rhombohedral Cd₄Sc₃ (R-3, #148) was studied in r2SCAN, from the Fermi surface, where its mean plasma energy ħω_p equals 3.12 eV.
orthorhombic Re₂Sc₅C₇ (Cmmm, #65) was studied in r2SCAN+rVV10, from the Fermi surface, where its mean plasma energy ħω_p equals 2.96 eV.
Within r2SCAN+rVV10, from the Fermi surface, hexagonal Mo₃Cs₂S₃ (P-6m2, #187) is found to have a mean plasma energy ħω_p of 2.25 eV.
Within r2SCAN, from the Fermi surface, tetragonal CuPtFe₂ (P4/mmm, #123) is found to have a mean plasma energy ħω_p of 6.64 eV.
Within r2SCAN+rVV10, from the Fermi surface, In4Sn (R-3m) is found to have a mean plasma energy ħω_p of 8.19 eV.
Ba3Ni4P4H2 (P4mm) was studied in r2SCAN, from the Fermi surface, where its mean plasma energy ħω_p equals 3.93 eV.
TiO (P-62m) was studied in r2SCAN, from the Fermi surface, where its mean plasma energy ħω_p equals 1.92 eV.
Within r2SCAN+rVV10, from the Fermi surface, monoclinic Zr₂BaSe₄ (P2₁/m, #11) is found to have a mean plasma energy ħω_p of 2.68 eV.
Within r2SCAN, from the Fermi surface, orthorhombic Ir₂PaYGe₄ (Immm, #71) is found to have a mean plasma energy ħω_p of 2.22 eV.
tetragonal BiIn₃Cs (P4/nmm, #129) was studied in r2SCAN+rVV10, from the Fermi surface, where its mean plasma energy ħω_p equals 3.15 eV.
orthorhombic In₃NiMgLa (Cmcm, #63) was studied in r2SCAN, from the Fermi surface, where its mean plasma energy ħω_p equals 4.17 eV.
Within r2SCAN, from the Fermi surface, tetragonal Pt₂Sc₅Sb (I4/mcm, #140) is found to have a mean plasma energy ħω_p of 1.53 eV.
trigonal Zn₂Li₃Si₂ (P3m1, #156) was studied in r2SCAN+rVV10, from the Fermi surface, where its mean plasma energy ħω_p equals 4.33 eV.
rhombohedral Pb₈TlCs₆ (R-3, #148) was studied in r2SCAN+rVV10, from the Fermi surface, where its mean plasma energy ħω_p equals 2.17 eV.
Within PBE, from the Fermi surface, tetragonal Ni₄ScAs₂ (P4₂/mnm, #136) is found to have a mean plasma energy ħω_p of 2.77 eV.
Within r2SCAN+D4, from the Fermi surface, orthorhombic RhTe₃ (Pnnm, #58) is found to have a mean plasma energy ħω_p of 0.50 eV.
tetragonal HgPd₅Se (P4/mmm, #123) was studied in r2SCAN, from the Fermi surface, where its mean plasma energy ħω_p equals 2.97 eV.
orthorhombic Ga₃Y₂Ge₃ (Amm2, #38) was studied in r2SCAN+rVV10, from the Fermi surface, where its mean plasma energy ħω_p equals 5.07 eV.
orthorhombic Bi₃Ti₃KTe (Fmm2, #42) was studied in r2SCAN, from the Fermi surface, where its mean plasma energy ħω_p equals 2.03 eV.
Within r2SCAN+rVV10, from the Fermi surface, monoclinic CaN₂ (C2/c, #15) is found to have a mean plasma energy ħω_p of 5.06 eV.
cubic PbZr₃ (Pm-3m, #221) was studied in r2SCAN, from the Fermi surface, where its mean plasma energy ħω_p equals 4.00 eV.
orthorhombic IrScGe (Ima2, #46) was studied in r2SCAN, from the Fermi surface, where its mean plasma energy ħω_p equals 3.11 eV.
monoclinic CrSrBa₂N₃ (P2₁/m, #11) was studied in r2SCAN+rVV10, from the Fermi surface, where its mean plasma energy ħω_p equals 1.27 eV.
Within PBEsol, from the Fermi surface, orthorhombic Ag₂MgSb (Cmcm, #63) is found to have a mean plasma energy ħω_p of 4.13 eV.
ZrCrSi (Pnma) was studied in r2SCAN, from the Fermi surface, where its mean plasma energy ħω_p equals 2.73 eV.
orthorhombic PdK₂H₃ (Immm, #71) was studied in r2SCAN+rVV10, from the Fermi surface, where its mean plasma energy ħω_p equals 3.37 eV.
monoclinic Bi₂Pd₃S₂ (C2/m, #12) was studied in r2SCAN+rVV10, from the Fermi surface, where its mean plasma energy ħω_p equals 3.58 eV.
Cs2PdSn6 (P-62m) was studied in a sum over the Fermi surface (r2SCAN on LDA's structure, without spin-orbit coupling), where its mean plasma energy ħω_p equals 3.03 eV, its min. plasma freq. over all directions equals 1.08 eV, its maximum plasma frequency over all directions equals 5.01 eV, its r.m.s. velocity on the Fermi surface equals 3.88 10⁵ m/s, its ρ × λ equals 27.9 10⁻¹⁶ Ω m² and its minimum ρλ over the transport axes equals 11.9 10⁻¹⁶ Ω m².
Within r2SCAN, from the Fermi surface, LaRu2Si2 (I4/mmm) is found to have a mean plasma energy ħω_p of 4.19 eV.
rhombohedral Cu₄CsAs₂ (R-3m, #166) was studied in r2SCAN, from the Fermi surface, where its mean plasma energy ħω_p equals 3.81 eV.
Within r2SCAN, from the Fermi surface, Chevrel-phase Mo₆TlS₈ is found to have a mean plasma energy ħω_p of 1.40 eV.
Within r2SCAN+rVV10, from the Fermi surface, monoclinic TaS₃ (P2₁/m, #11) is found to have a mean plasma energy ħω_p of 5.15 eV.